Calculated properties

Crystal	Space group	System	Functional	Remark	Result
RhScSi3	Cmmm	(100) face, 5.9 Å film	HSE06	-	calculated band gap 0.0 eV
Cs2TeCl4Br2	I4/mmm	(100) face, 11.3 Å film	rev-vdW-DF2	-	conduction band minimum below the vacuum level 4.5 eV
Al5PtIr4	P4/mmm	-	PET-OMAD-S (machine-learned potential)	doubtful: it relaxed to a cell whose proportions differ from the given one's by over 8%	volume per atom 14 Å^3/atom
BiCs2F6	P-3m1	neutral fluorine vacancy (V_F), 27-atom cell, from the pure elements	MS0	doubtful: it includes the strain energy of another functional's geometry	defect formation energy 1.5 eV